First-principles data

Ag3SnP7 [P21/m], neutral P vacancy, site 4f at 0.28 0.09 0.2, P-rich | r²SCAN | defect formation energy: 1.72 eV
Ta4Ni3S16 [C2/m], neutral Ta vacancy, site 4i at 0.28 0 0.41, Ta-rich | r²SCAN+rVV10 (remark: Another defect let the crystal relax to a form that is 6 meV per atom lower, so the crystal may be unstable, though in a metal so small a gain may come from the sampling of k-points) | defect formation energy: 5.05 eV